formula, system, functional, remark, hafnium-177 hyperfine interaction tensor eigenvalue closest to zero [MHz], principal component of A(¹⁷⁷Hf) with the second-largest magnitude [MHz], principal component of A(¹⁷⁷Hf) with the largest absolute value [MHz]
zircon-type hafnium orthosilicate, "v_O-P_Si associate, charge 0, spin 1/2, about Cs symmetry, nucleus: Hf with 7 O at 2.11 to 2.26 Å, with the most spin", HSE06 hybrid DFT, "hardly checked against measurements for such a metal; this charge is never the stable one; the orbital term is left out, and may be large; the isotropic part lacks core polarization", 70.7, 86.4, 111
baddeleyite-type hafnia, "Ir_i center, charge +2, spin 1/2, about Ci symmetry, nucleus: Hf with 7 O at 2.04 to 2.23 Å, 7.03 Å from the atom with the most spin, mean of 2 alike", HSE06 hybrid DFT, hardly checked against measurements for such a metal; the isotropic part lacks core polarization, 1.92, 1.97, 2.29